DFT results

## tetragonal TiBaLi2Se4 [I-42m]
r²SCAN+rVV10 results
density: 4.13 g/cm³
energy above competing phases: 34 meV/atom
cohesive energy: 4.25 eV/atom

## cubic V6GeSi [Pm-3]
r2SCAN results
density: 6.48 g/cm³
energy above competing phases: -1 meV/atom
cohesive energy: 5.02 eV/atom
states at Fermi level: 1.13 per eV per atom

## cubic VBaO3 [Pm-3m]
r2SCAN results
density: 6.44 g/cm³
energy above competing phases: 79 meV/atom
cohesive energy: 6.00 eV/atom
states at Fermi level: 0.30 per eV per atom

## LaB3N4 [P-62c]
r²SCAN+rVV10 results
density: 5.16 g/cm³
energy above competing phases: 99 meV/atom
cohesive energy: 6.71 eV/atom

## hexagonal Zn3Hg [P63/mmc]
r2SCAN results
density: 9.56 g/cm³
energy above competing phases: 88 meV/atom
cohesive energy: 1.13 eV/atom
states at Fermi level: 0.23 per eV per atom

## hcp Co [P63/mmc]
r2SCAN results
density: 9.21 g/cm³
energy above competing phases: 34 meV/atom
cohesive energy: 4.70 eV/atom
states at Fermi level: 0.79 per eV per atom
lab value: density 8.85 g/cm³ (hcp, 298 K), cohesive energy 4.4 eV per atom (sublimation energy)

## tetragonal Ta3Tl3O10 [I41/amd]
r2SCAN results
density: 9.76 g/cm³
energy above competing phases: -14 meV/atom
cohesive energy: 6.03 eV/atom

## FeB-type lanthanum monosilicide [Pnma]
r2SCAN results
density: 5.35 g/cm³
cohesive energy: 5.10 eV/atom
lab value: density 5.43 g/cm³ (X-ray)

## tetragonal Ga3InTe4 [I422]
r²SCAN+rVV10 results
density: 6.02 g/cm³
energy above competing phases: 134 meV/atom
cohesive energy: 3.01 eV/atom

## tetragonal Cu2LiCsS4 [I-42m]
r²SCAN+rVV10 results
density: 3.77 g/cm³
energy above competing phases: 102 meV/atom
cohesive energy: 3.53 eV/atom

## orthorhombic SnThSe3 [Cmcm]
r²SCAN+rVV10 results
density: 7.06 g/cm³
energy above competing phases: 86 meV/atom
cohesive energy: 4.91 eV/atom

## monoclinic Hf7Ge16SiO48 [P2]
HSE06 results
density: 5.39 g/cm³
energy above competing phases: 55 meV/atom

## orthorhombic Cd2MgTeSe2 [Cmc21]
r²SCAN+rVV10 results
density: 4.98 g/cm³
energy above competing phases: 49 meV/atom
cohesive energy: 2.91 eV/atom

## Sc3Hg4N2 [P-3m1]
r²SCAN+rVV10 results
density: 10.36 g/cm³
cohesive energy: 3.91 eV/atom
states at Fermi level: 0.428 per eV per atom

## tetragonal Hf9Mg6N16 [P-42m]
HSE06 results
density: 9.11 g/cm³
energy above competing phases: 24 meV/atom

## triclinic TiAlO3 [P-1]
r2SCAN results
density: 4.28 g/cm³
energy above competing phases: 46 meV/atom
cohesive energy: 6.55 eV/atom

## BaNiO3 [R-3m]
r2SCAN results
density: 6.28 g/cm³
energy above competing phases: 49 meV/atom
cohesive energy: 4.95 eV/atom

## orthorhombic Nb2Ti2N3 [Pmma]
r2SCAN results
density: 6.83 g/cm³
cohesive energy: 6.72 eV/atom
states at Fermi level: 0.424 per eV per atom

## orthorhombic AlBeCsTe2Se [C2221]
r²SCAN+rVV10 results
density: 4.34 g/cm³
energy above competing phases: 102 meV/atom
cohesive energy: 3.57 eV/atom

## Nb2B3 [Cmcm]
r2SCAN results
density: 7.18 g/cm³
energy above competing phases: -7 meV/atom
cohesive energy: 7.08 eV/atom
states at Fermi level: 0.27 per eV per atom

## trigonal GaCo4Fe2Ti3Ge2 [P3m1]
r2SCAN results
density: 7.97 g/cm³
energy above competing phases: 55 meV/atom
cohesive energy: 4.83 eV/atom
states at Fermi level: 0.28 per eV per atom

## monoclinic iron monoxide [C2/m]
r2SCAN results
density: 6.13 g/cm³
cohesive energy: 4.97 eV/atom
lab value: FeO (Fm-3m): cohesive energy 933 kJ/mol (internal energy at 298 K, from thermochemical data); FeO (wustite, Fm-3m): density 5.86 g/cm³

## CsNi3Ge2Si2 [R-3m]
r²SCAN+rVV10 results
density: 5.69 g/cm³
energy above competing phases: 138 meV/atom
cohesive energy: 4.43 eV/atom
states at Fermi level: 0.33 per eV per atom

## tetragonal GaCu2Sc [P4/mmm]
r2SCAN results
density: 6.65 g/cm³
energy above competing phases: 232 meV/atom
cohesive energy: 3.85 eV/atom
states at Fermi level: 0.35 per eV per atom

## orthorhombic PdBaS [Immm]
r2SCAN results
density: 5.32 g/cm³
cohesive energy: 4.38 eV/atom

## cubic BeTc2Mo [Fm-3m]
r2SCAN results
density: 9.32 g/cm³
energy above competing phases: 220 meV/atom
cohesive energy: 5.48 eV/atom
states at Fermi level: 0.91 per eV per atom

## orthorhombic TlAu6Cu18Te [Pmmm]
r2SCAN results
density: 11.70 g/cm³
energy above competing phases: 35 meV/atom
cohesive energy: 3.68 eV/atom
states at Fermi level: 0.28 per eV per atom

## tetragonal Ag2Zr5H8 [I4/mmm]
PBEsol results
density: 6.96 g/cm³
states at Fermi level: 0.33 per eV per atom

## tetragonal SnBaAs2 [I-42d]
r²SCAN+rVV10 results
density: 5.42 g/cm³
energy above competing phases: 51 meV/atom
cohesive energy: 3.70 eV/atom

## trigonal Al4HfC4 [P-3m1]
r2SCAN results
density: 5.30 g/cm³
energy above competing phases: 15 meV/atom
cohesive energy: 6.11 eV/atom

## tetragonal Ga2ZnSiAs4 [I-42m]
r2SCAN results
density: 5.00 g/cm³
energy above competing phases: 1 meV/atom
cohesive energy: 3.28 eV/atom

## monoclinic Ta4ThLa18PoO42 [Cm], without spin polarization
r²SCANh results
density: 7.07 g/cm³